First-principles data

With r2SCAN meta-GGA, we obtain for Rb2AgZrOF5 in I4mm a mean electron mass of 0.57 electron masses.